First-principles data

r²SCAN+rVV10//rev-vdW-DF2 run on reaction cyclo[CCCHCHCH]* → CHCHCHCC* on Al-terminated RuAl(100) precovered with 5.6 Cl per nm², 1.07 nm² cell (remark: the same calculation in rev-vdW-DF2 missed its lab check on clean surfaces' barriers; the surface itself rearranges; the search may have missed a lower arrangement of the layer) finished: reverse activation barrier from the adsorbed product = 1.12 eV
RPBE//rev-vdW-DF2 run on reaction cyclo[C(C)CCHC(CC)CHCH]* → CCHC(CC)CHCHCC* on Ru(0001) precovered with 9.8 O per nm², 1.02 nm² cell (remark: the layer rearranges into a higher form than its reference, and a lower one may exist; an adsorbed state may be short-lived) finished: reverse activation barrier from the adsorbed product = 0.95 eV